DFT results

[DFT-r2SCAN] RuCo5Cu2 intermetallic (space group P-6m2), +2.25% shear deformation between [11-20] and [0001]: DOS within ~0.2 eV of E_F = 0.848 states/eV per atom, degree of spin polarisation around E_F = -52.03 %, max. atomic spin moment m_s = 1.856 Bohr magnetons
[DFT-r2SCAN] ZrMgLi2SeS3 (space group Pm): bulk modulus B_0 = 54 GPa
[DFT (LDA)] scandium titanium selenide (Sc4TiSe3) (space group Cmmm) (remark: not the ground state): DOS within ~0.2 eV of E_F = 0.825 states/eV per atom, degree of spin polarisation around E_F = 6.78 %, max. atomic spin moment m_s = 1.968 Bohr magnetons
[DFT-r2SCAN] silver zinc telluride (AgZnTe2) (space group I-42d), [110] axis strained uniaxially by -1.5%: cell volume per atom = 30 Å3/atom